Q: What does r²SCAN give for KCu(CO₃)₂ [R3̄]?
A: The magnetization M is 0.20 μB/atom.

Task: estimate the r2SCAN+rVV10 result for FeVTe3 [P21/m].
Answer: magnetization M 0.00 μB/atom

Task: estimate the r2SCAN+rVV10 result for Tl2CeSnTe4 [P2/m].
Answer: magnetization M 0.00 μB/atom

Q: What does r2SCAN+U give for Mg₁₄ZnVO₁₆ [Pmmm]?
A: The magnetization M is 0.00 μB/atom.

Q: What does r2SCAN+rVV10 give for Rb2MnP2S6 [P21/c]?
A: The magnetization M is 0.00 μB/atom.

Task: estimate the r²SCAN result for La₄Ag₃In₂ [C2/m].
Answer: magnetization M 0.10 μB/atom

Task: estimate the r²SCAN result for HfFe₃Ge₂ [P6₃/mmc].
Answer: magnetization M 0.00 μB/atom

Q: What does r²SCAN give for MgMnN₂ [R3̄m]?
A: The magnetization M is 0.00 μB/atom.

Q: What does r2SCAN+U give for CdCo₃P₈O₂₄ [C2]?
A: The magnetization M is 0.00 μB/atom.

Q: What does r2SCAN+rVV10 give for MnPSe₃ [R3̄]?
A: The magnetization M is 0.00 μB/atom.

Task: estimate the r²SCAN result for Cs₃CaTc₂O₈ [P3̄m1].
Answer: magnetization M 0.21 μB/atom

Task: estimate the r2SCAN+rVV10 result for La₂Sc₂BiSb [I4mm].
Answer: magnetization M 0.60 μB/atom

Q: What does r²SCAN give for KOsSbO6 [Imma]?
A: The magnetization M is 0.22 μB/atom.

Task: estimate the r²SCAN result for TiFeSi [Pnma].
Answer: magnetization M 0.66 μB/atom

Task: estimate the r²SCAN result for EuGaGe [P6₃/mmc].
Answer: magnetization M 0.00 μB/atom

Task: estimate the r²SCAN result for Cr2Mn [Cmcm].
Answer: magnetization M 0.00 μB/atom

Task: estimate the r²SCAN result for ScTi₄Co₅ [P4/mmm].
Answer: magnetization M 0.38 μB/atom

Task: estimate the r2SCAN+rVV10 result for C₁₄H₈Mn₂N₂O₁₀ [P2₁/c].
Answer: magnetization M 0.00 μB/atom

Task: estimate the r2SCAN+U+rVV10 result for K₃MnCl₅ [I4/mcm].
Answer: magnetization M 0.00 μB/atom

Task: estimate the r2SCAN+rVV10 result for BaAg2SbSe4 [I222].
Answer: magnetization M 0.00 μB/atom

Task: estimate the r²SCAN result for CsCuRuF₆ [C2/c].
Answer: magnetization M 0.00 μB/atom

Task: estimate the r²SCAN result for NbRu₅Ga₄ [P4/mmm].
Answer: magnetization M 0.00 μB/atom

Task: estimate the r2SCAN+U result for Tl₂BaFe₃F₁₂ [C2/m].
Answer: magnetization M 0.22 μB/atom

Q: What does r2SCAN+rVV10 give for LiTl₃U₃S₈ [R3̄m]?
A: The magnetization M is 0.00 μB/atom.